First-principles data

h-BN, B–H defect pair (B_{N}–H_{i}), at the measured lattice, charge 0, spin 1/2, about Cs symmetry, nucleus: N with 3 B at 1.43 to 1.46 Å, 2.55 Å from the atom with the most spin, mean of 2 alike; HSE06 hybrid DFT; ¹⁴N isotropic hyperfine coupling constant 3.70 MHz; ¹⁴N dipolar HFCC A_dip (A∥ = A_iso + 2A_dip) 1.38 MHz; ¹⁴N NQCC -0.50 MHz; asymmetry parameter η 0.67; site spin magnetisation (Voronoi-cell integration) 0.022 electrons; s-projected spin magnetization within the atom's PAW sphere 0.002 electrons
wurtzite AlN, Ge–Ti defect pair (Ge_{Al}–Ti_{Al}), charge +1, spin 1/2, about Cs symmetry, nucleus: N with 3 Al at 1.87 to 1.90 Å and 1 Ti at 1.95 Å, 1.95 Å from the atom with the most spin, mean of 2 alike; r2SCAN on HSE06 geometries (remark: in a test radical the isotropic part was over 25% off the all-electron value); ¹⁴N isotropic hyperfine coupling constant -2.67 MHz; ¹⁴N dipolar HFCC A_dip (A∥ = A_iso + 2A_dip) 0.48 MHz
wurtzite GaN (#186), Re dopant on a Ga site, charge +2, spin 1, about C3v symmetry, nucleus: N with 1 Re at 1.92 Å and 3 Ga at 2.02 to 2.04 Å, 1.92 Å from the atom with the most spin, mean of 3 alike; PBEsol on HSE06 geometries; ¹⁴N isotropic hyperfine coupling constant -1.22 MHz; ¹⁴N dipolar HFCC A_dip (A∥ = A_iso + 2A_dip) -1.10 MHz; ¹⁴N NQCC 0.14 MHz; site spin magnetisation (Voronoi-cell integration) 0.097 electrons
beta-Si3N4, Hf–vacancy defect pair (Hf_{Si}–V_{N}), charge 0, spin 1/2, on the N site with 3 Si at a mean 1.73 Å, about Cs symmetry, nucleus: N with 3 Si at 1.73 to 1.74 Å, 5.29 Å from the atom with the most spin, mean of 2 alike; HSE06 hybrid DFT; ¹⁴N isotropic hyperfine coupling constant 1.58 MHz; ¹⁴N dipolar HFCC A_dip (A∥ = A_iso + 2A_dip) 0.17 MHz; ¹⁴N NQCC -2.37 MHz; asymmetry parameter η 0.07; site spin magnetisation (Voronoi-cell integration) 0.003 electrons; s-projected spin magnetization within the atom's PAW sphere 0.001 electrons